First-principles data

Cr3Si-type Mo₃Pt; optB88-vdW; DOS within ~0.4 eV of EF: 1.030 states/eV per atom
RuSiTi in Pnma, no. 62, Vac_Ti⁰ defect, 24 atoms/cell; DFT (PBEsol) (remark: doubtful: the average over energy may be far from the value at the Fermi level itself, and can even change the other way); DOS within ~0.4 eV of EF: 0.687 states/eV per atom
CoGa₂Ir in Fm3̄m, no. 225; DFT (PBEsol); DOS within ~0.4 eV of EF: 0.516 states/eV per atom; near-EF spin polarization: 10.42 %; maximum spin magnetic moment on a single atom: 0.221 μ_B
MoTe₄W in Pmn2₁, no. 31; DFT-LDA; DOS within ~0.4 eV of EF: 0.322 states/eV per atom
B₂MoNi in P2₁/m, no. 11; HISS; DOS within ~0.4 eV of EF: 0.192 states/eV per atom
IrMoSi in Pnma, no. 62; hybrid DFT (HSE06); DOS within ~0.4 eV of EF: 0.511 states/eV per atom
Hf2V3Rh in R-3m; LAK; DOS within ~0.4 eV of EF: 0.710 states/eV per atom
D019 Ir₃Mo; DFT (PBEsol); DOS within ~0.4 eV of EF: 0.611 states/eV per atom
Nb₃S in C2, no. 5; HISS; DOS within ~0.4 eV of EF: 0.372 states/eV per atom
Ca3LaGe2 in Pmc21; DFT (PBEsol); DOS within ~0.4 eV of EF: 0.741 states/eV per atom; Hill shear modulus: 20.71 GPa; Young's modulus (Voigt–Reuss–Hill average): 53.23 GPa; Poisson's ratio (Hill): 0.285; vL (polycrystal): 4.114 km s⁻¹; polycrystalline transverse sound velocity: 2.256 km s⁻¹
AlCuPdZn in P4mm, no. 99, Al_Pd⁰ defect, 32 atoms/cell; vdW-DF-cx; DOS within ~0.4 eV of EF: 0.273 states/eV per atom
MgAg5Ga6 in C2/m, neutral Mg-on-Ag antisite (next to 6 Ag and 6 Ga), 36-atom cell; r²SCAN-L; DOS within ~0.4 eV of EF: 0.337 states/eV per atom
BiNiSe in P2₁3, no. 198; DFT-LDA; DOS within ~0.4 eV of EF: 0.505 states/eV per atom
Nb5V2CN6 in P3m1, P substituting for N (site 2 of 6), 16.7% P; AM05; DOS within ~0.4 eV of EF: 0.340 states/eV per atom
EuHg in Pm3̄m, no. 221; rMS-RPBEl; DOS within ~0.4 eV of EF: 3.012 states/eV per atom; near-EF spin polarization: 80.26 %; maximum spin magnetic moment on a single atom: 6.604 μ_B
LaSi₃Sr in Cmcm, no. 63; BLYP; DOS within ~0.4 eV of EF: 0.557 states/eV per atom
CsCl-type neptunium arsenide; DFT (PBEsol); DOS within ~0.4 eV of EF: 2.421 states/eV per atom; near-EF spin polarization: 90.17 %; Hill shear modulus: 28.99 GPa; Young's modulus (Voigt–Reuss–Hill average): 79.68 GPa; second-order elastic constant C11: 155.3 GPa; second-order elastic constant C12: 80.91 GPa
GeN₂Sc₃ in P6₃/mmc, no. 194, Vac_Sc⁰ defect (3-fold site), 36 atoms/cell; MS-B86bl; DOS within ~0.4 eV of EF: 0.202 states/eV per atom
Al₃CuRu₂ in P4/nmm, no. 129, Cᵢ⁰ defect, 24 atoms/cell; r²SCAN+SOC; DOS within ~0.4 eV of EF: 0.349 states/eV per atom
Al₆CuNi₄Pt in P4mm, no. 99, Vac_Ni⁰ defect (site 3 of 4), 24 atoms/cell; AM05; DOS within ~0.4 eV of EF: 0.356 states/eV per atom
Pt₂Sn in I4/mmm, no. 139, Cu_Pt defect, 1 out of 16; DFT (r2SCAN); DOS within ~0.4 eV of EF: 0.328 states/eV per atom
Al₃MoSc₄ in I4/mmm, no. 139, Ti_Sc defect, 5% Ti substitution; DFT (PBEsol) (remark: doubtful: the average over energy may be far from the value at the Fermi level itself, and can even change the other way); DOS within ~0.4 eV of EF: 0.594 states/eV per atom
Nb8RuAl3C4 in Imm2, neutral C vacancy (site 2 of 2), 32-atom cell; DFT (r2SCAN); DOS within ~0.4 eV of EF: 0.478 states/eV per atom
Fe₃MnSe₄ in P4̄2m, no. 111, P_Se defect, 1 out of 16; hybrid DFT (HSE06); DOS within ~0.4 eV of EF: 0.005 states/eV per atom; total spin magnetic moment of the cell: 3 μ_B; maximum spin magnetic moment on a single atom: 3.779 μ_B